Computed values

amorphous Al2O3 with 7.2 F atoms/nm², C atom (bonded to O and 2 C; one of 2 alike) of intact adsorbed acetylacetone (enol), coverage 0.90 per nm² by r2SCAN ΔSCF on r2SCAN+rVV10 geometries (remark: not checked against measurements; one small patch, and a learned potential made the glass; the surface is metastable, as it has a lower form; less sure, as electrons probably drifted into a level that the hole pulls down) => core-level C 1s binding-energy shift (relative to C bonded to O and 2 C in gaseous Hacac, C-O 1.25 Å, C-C 1.43 to 1.50 Å) 1.07 eV, final-state (screening) part of the C 1s shift (relative to C bonded to O and 2 C in gaseous Hacac, C-O 1.25 Å, C-C 1.43 to 1.50 Å) -0.92 eV
F-terminated m-HfO2(-111) (18.3 F nm⁻²), C atom (bonded to 3 H and Al; one of 2 alike) of intact adsorbed AlMe3, coverage 0.76 per nm² by r2SCAN ΔSCF on r2SCAN+rVV10 geometries (remark: not checked against measurements; the surface is metastable, as it has a lower form; partly dissociated, with a bond stretched by over 18%; at best metastable, as a reacted form is lower; a bond of the surface opens) => core-level C 1s binding-energy shift (relative to C bonded to 3 H and Al in gaseous AlMe3) 0.20 eV, initial-state part of the C 1s shift (relative to C bonded to 3 H and Al in gaseous AlMe3) 1.06 eV, final-state (screening) part of the C 1s shift (relative to C bonded to 3 H and Al in gaseous AlMe3) -0.86 eV
h-boron nitride (P6_3/mmc, hexagonal), C replacing B (C(B)), at the measured lattice, charge -1, atom: C with 3 N at 1.49 Å, part of the defect by HSE06 ΔSCF on r2SCAN geometries (remark: such values missed their lab check) => core-level C 1s binding-energy shift (relative to C on N's site at charge -1) 4.00 eV
SiO2 on the polar faces of 4H-SiC, C atom (bonded to 3 Si at 1.88 to 1.90 Å and 1 P at 1.89 Å; bonded to the added P; 1.4 Å into the 4H-SiC from the interface at the Si face (0001) of 4H-SiC) at a Si dangling bond (backed by three C) with P in place of the Si (charge 0; 0.6 Å into the 4H-SiC from the interface at the Si face (0001) of 4H-SiC) in a stack by PBEsol ΔSCF on HSE06 geometries (remark: atoms' shifts narrowly missed their lab check; one small model of the interface) => core-level C 1s binding-energy shift (relative to the mean line inside the 4H-SiC without the defect) 0.30 eV, initial-state part of the C 1s shift (relative to the mean line inside the 4H-SiC without the defect) 0.26 eV, final-state (screening) part of the C 1s shift (relative to the mean line inside the 4H-SiC without the defect) 0.04 eV
clean β-Ga2O3(010) slab, C atom (in C6H18HfN3; bonded to 3 H and N; 2.0 Å above the adsorbate-free surface's top heavy atom; one of 5 alike) of the adsorbed product of the step Hf(NMe2)4 → Hf(NMe2)3* + NMe2*, coverage 0.73 per nm² by HSE06 ΔSCF on r2SCAN+rVV10 geometries (remark: not checked against measurements; the surface is metastable, as it has a lower form; the product may have lower forms) => core-level C 1s binding-energy shift (relative to C bonded to 3 H and N in gaseous Hf(NMe2)4, a mean over 8 such atoms) 0.63 eV
bare W(110), C atom (in C3NiO3; bonded to O and Ni, and to 3 W of the surface; one of 2 alike) of the adsorbed product of the step Ni(CO)4 → Ni(CO)3* + CO*, coverage 0.88 per nm² by r2SCAN ΔSCF on r2SCAN+rVV10 geometries (remark: not checked against measurements; the product may have lower forms) => core-level C 1s binding-energy shift (relative to C bonded to O and Ni in gaseous Ni(CO)4, after adding the adsorbate-free surface's work function) -4.51 eV, initial-state part of the C 1s shift (relative to C bonded to O and Ni in gaseous Ni(CO)4, after adding the adsorbate-free surface's work function) -0.50 eV, final-state (screening) part of the C 1s shift (relative to C bonded to O and Ni in gaseous Ni(CO)4, after adding the adsorbate-free surface's work function) -4.01 eV
clean AlN(10-10) surface, C atom (in C6H18HfN3; bonded to 3 H and N; C-N 1.48 Å; one of 5 alike) of the adsorbed product of the step Hf(NMe2)4 → Hf(NMe2)3* + NMe2*, coverage 1.08 per nm² by PBEsol ΔSCF on r2SCAN+rVV10 geometries (remark: not checked against measurements; the product may have lower forms) => core-level C 1s binding-energy shift (relative to C bonded to 3 H and N in gaseous Hf(NMe2)4, a mean over 8 such atoms) -0.12 eV
clean Ru(0001), C atom (bonded to H and 2 C, and to Ru of the surface; one of 4 alike) of intact adsorbed NiCp2, coverage 0.99 per nm² by RPBE ΔSCF on r2SCAN+rVV10 geometries (remark: not checked against measurements; partly dissociated, with a bond stretched by over 18%) => core-level C 1s binding-energy shift (relative to C bonded to 4 H in gaseous CH4, after adding the adsorbate-free surface's work function) -2.07 eV
hydroxylated monoclinic ZrO2(-111), with 4.5 bridging OH per nm², C atom (in C6H5S; bonded to H and 2 C; one of 5 alike) of reacted PhSH (split into C6H5S (on Zr) and H (on O)), coverage 0.75 per nm² by HSE06 ΔSCF on r2SCAN+rVV10 geometries (remark: not checked against measurements; other products may be lower) => core-level C 1s binding-energy shift (relative to C bonded to H and 2 C in gaseous PhSH, a mean over 5 such atoms) -1.39 eV
amorphous SiO2 (OSiMe3: 2.1 nm⁻², OH: 2.1 nm⁻²), C atom (in CO; bonded to O, and to C and Si of the surface) of reacted CO (turned into C2H3O (with CH3 from the slab, on Si)), coverage 0.69 per nm² by PBEsol ΔSCF on r2SCAN+rVV10 geometries (remark: not checked against measurements; one small patch, and a learned potential made the glass; the surface is metastable, as it has a lower form; other products may be lower; less sure, as electrons probably drifted into a level that the hole pulls down) => core-level C 1s binding-energy shift (relative to C bonded to O in gaseous CO) -4.81 eV
clean Mo(110), C atom (in C14H20HfO; bonded to H, 2 C and Hf, and to Mo of the surface) of reacted Hf(MeCp)2Me(OMe) (rearranged), coverage 0.65 per nm² by r2SCAN ΔSCF on r2SCAN+rVV10 geometries (remark: not checked against measurements; other products may be lower) => core-level C 1s binding-energy shift (relative to C bonded to H, 2 C and Hf in gaseous Hf(MeCp)2Me(OMe), a mean over 4 such atoms, after adding the adsorbate-free surface's work function) -0.66 eV, initial-state part of the C 1s shift (relative to C bonded to H, 2 C and Hf in gaseous Hf(MeCp)2Me(OMe), a mean over 4 such atoms, after adding the adsorbate-free surface's work function) 1.54 eV, final-state (screening) part of the C 1s shift (relative to C bonded to H, 2 C and Hf in gaseous Hf(MeCp)2Me(OMe), a mean over 4 such atoms, after adding the adsorbate-free surface's work function) -2.20 eV
GaAs(100)-(2×2), ending in As dimers with one H each, C atom (in C5H16NSi, which has no bond to the surface; bonded to 3 H and Si; C-Si 1.85 Å; one of 2 alike) of reacted SiMe3(NMe2) (turned into C5H16NSi (with H from the slab, with no bond to the surface)), coverage 0.78 per nm² by HSE06 ΔSCF on r2SCAN+rVV10 geometries (remark: not checked against measurements; other products may be lower) => core-level C 1s binding-energy shift (relative to C bonded to 3 H and Si in gaseous SiMe3(NMe2)) 0.13 eV
Si(100)-(2×1) with two Cl atoms per dimer, one at each end, C atom (in CH3; bonded to 3 H, and to Si of the surface) of reacted AlMe2(OiPr) (split into C4H10AlClO (with Cl from the slab, with no bond to the surface) and CH3 (on Si)), coverage 0.85 per nm² by PBEsol ΔSCF on r2SCAN+rVV10 geometries (remark: not checked against measurements; other products may be lower) => core-level C 1s binding-energy shift (relative to C bonded to 3 H and Al in gaseous AlMe2(OiPr)) -0.39 eV
amorphous Ta2O5 with 4.7 OH per nm², C atom (in C6H18N3Zr; bonded to 3 H and N; one of 6 alike) of the adsorbed product of the step O-H* + Zr(NMe2)4 → O-Zr(NMe2)3* + HNMe2, coverage 0.79 per nm² by HSE06 ΔSCF on r2SCAN+rVV10 geometries (remark: not checked against measurements; one small patch, and a learned potential made the glass; the surface is metastable, as it has a lower form; the product may have lower forms) => core-level C 1s binding-energy shift (relative to C bonded to 3 H and N in gaseous Zr(NMe2)4, a mean over 8 such atoms) -0.71 eV
bare, distorted (100) surface of cubic TaN, C atom (bonded to 3 H and C) of intact adsorbed Pt(MeCp)Me3, coverage 0.65 per nm² by r2SCAN ΔSCF on r2SCAN+rVV10 geometries (remark: not checked against measurements; the thin slab distorts; the surface is metastable, as it has a lower form; partly dissociated, with a bond stretched by over 18%; the slab is probably too thin, so it may be 0.4 eV off; the hole is probably overscreened in this small cell) => core-level C 1s binding-energy shift (relative to C bonded to 3 H and C in gaseous Pt(MeCp)Me3, after adding the adsorbate-free surface's work function) -1.71 eV, final-state (screening) part of the C 1s shift (relative to C bonded to 3 H and C in gaseous Pt(MeCp)Me3, after adding the adsorbate-free surface's work function) -1.42 eV
bare Ge(100), with buckled dimers (p(2×2)), C atom (bonded to 3 H and C; one of 4 alike) of intact adsorbed Si(OEt)4, coverage 0.78 per nm² by r2SCAN ΔSCF on r2SCAN+rVV10 geometries (remark: not checked against measurements) => core-level C 1s binding-energy shift (relative to C bonded to 3 H and C in gaseous Si(OEt)4) -0.50 eV, initial-state part of the C 1s shift (relative to C bonded to 3 H and C in gaseous Si(OEt)4) 1.03 eV, final-state (screening) part of the C 1s shift (relative to C bonded to 3 H and C in gaseous Si(OEt)4) -1.53 eV
clean Cu(111), C atom (bonded to 3 H and Si; one of 3 alike) of intact adsorbed SiMe3(NH2), coverage 1.14 per nm² by PBEsol ΔSCF on r2SCAN+rVV10 geometries (remark: not checked against measurements; the hole is probably overscreened in this small cell) => core-level C 1s binding-energy shift (relative to C bonded to 3 H and Si in gaseous SiMe3(NH2), after adding the adsorbate-free surface's work function) -0.59 eV
bare hexagonal La2O3(0001), C atom (bonded to 2 H, C and S) of intact adsorbed EtSH, coverage 0.83 per nm² by HSE06 ΔSCF on r2SCAN+rVV10 geometries (remark: not checked against measurements; at best metastable, as a reacted form is lower; a little less sure, as it converged slowly) => core-level C 1s binding-energy shift (relative to C bonded to 2 H, C and S in gaseous EtSH) -0.84 eV
clean Al(111), C atom (bonded to H, 2 C and Hf; one of 5 alike) of intact adsorbed HfCp(NMe2)3, coverage 0.91 per nm² by PBEsol ΔSCF on r2SCAN+rVV10 geometries (remark: not checked against measurements; the hole is probably overscreened in this small cell; a charge-transfer final state, so the main line may lie higher) => core-level C 1s binding-energy shift (relative to C bonded to H, 2 C and Hf in gaseous HfCp(NMe2)3, after adding the adsorbate-free surface's work function) -0.17 eV
adsorbate-free 4H-SiC(11-20) surface, C atom (bonded to H and 2 C; one of 2 alike) of intact adsorbed aniline, coverage 0.93 per nm² by PBEsol ΔSCF on r2SCAN+rVV10 geometries (remark: not checked against measurements) => core-level C 1s binding-energy shift (relative to C bonded to H and 2 C in gaseous aniline, a mean over 2 such atoms) -0.25 eV
O/TiN(111) (1 ML in bulk-continuation N sites, 1/3 of the O present as OH), C atom (in C12H35HfN4; bonded to 2 H, N and C; one of 4 alike) of reacted Hf(NEtMe)4 (turned into C12H35HfN4 (with H3 from the slab, on O)), coverage 0.62 per nm² by RPBE ΔSCF on r2SCAN+rVV10 geometries (remark: not checked against measurements; an idealized termination; other products may be lower; the hole is probably overscreened in this small cell) => core-level C 1s binding-energy shift (relative to C bonded to 2 H, N and C in gaseous Hf(NEtMe)4, after adding the adsorbate-free surface's work function) -0.10 eV
clean Ta(110), C atom (in CH3Al; bonded to 3 H and Al) of the adsorbed product of the step AlMe2* → AlMe* + Me* (earlier: AlMe3 monomer dissociates at its bond to Me), coverage 0.81 per nm² by RPBE ΔSCF on r2SCAN+rVV10 geometries (remark: not checked against measurements; the product may have lower forms; a charge-transfer final state, so the main line may lie higher) => core-level C 1s binding-energy shift (relative to C bonded to 3 H and Al in gaseous AlMe3, after adding the adsorbate-free surface's work function) -1.25 eV
bare wurtzite ZnO(10-10), C atom (in C2H6Al; bonded to 3 H and Al) of the adsorbed product of the step AlMe3 → AlMe2* + Me*, coverage 0.75 per nm² by r2SCAN ΔSCF on r2SCAN+rVV10 geometries (remark: not checked against measurements; the product may have lower forms) => core-level C 1s binding-energy shift (relative to C bonded to 3 H and Al in gaseous AlMe3) -0.80 eV, initial-state part of the C 1s shift (relative to C bonded to 3 H and Al in gaseous AlMe3) 0.36 eV, final-state (screening) part of the C 1s shift (relative to C bonded to 3 H and Al in gaseous AlMe3) -1.16 eV
clean Co(0001), C atom (bonded to H and 2 C, and to 2 Co of the surface; one of 2 alike) of intact adsorbed (benzene)(1,3-cyclohexadiene)ruthenium, coverage 1.19 per nm² by RPBE ΔSCF on r2SCAN+rVV10 geometries (remark: not checked against measurements; partly dissociated, with a bond stretched by over 18%) => core-level C 1s binding-energy shift (relative to C bonded to H, 2 C and Ru in gaseous Ru(C6H6)(chd), C-C 1.42 to 1.43 Å, C-Ru 2.13 Å, after adding the adsorbate-free surface's work function) -0.75 eV